DFT results

PBE0@PBE gives NaMgAs in P4/nmm (under biaxial strain of +2.4% in the (001) plane) a computed Eg^dir of 2.189 eV.
DFT (r2SCAN) predicts that AgTlTeO3 in Iba2 (+2.25% shear deformation between [100] and [010]) has a computed Eg^dir of 2.400 eV.